Computed values

HSE06 predicts that the (001) surface of ThPo2Br2 [C2/m, monoclinic] (t_film = 6.7 Å) (remark: doubtful: this k-mesh is coarse for a metal) has an electron affinity (EA) of 4.0 eV.
TM gives a neutral Sn-site vacancy (V_Sn) in a sheet of SnTiO3 (30-atom host supercell) (remark: doubtful) an electron affinity (EA) of 3.5 eV.
r²SCAN+D3(BJ) predicts that the (010) surface of SrAgBiSe3 [P21/m, monoclinic] (t_film = 6.3 Å) has an electron affinity (EA) of 3.8 eV.
TM gives the (010) surface of B4NP2As [Cm, monoclinic] (t_film = 7.6 Å) an electron affinity (EA) of 4.5 eV.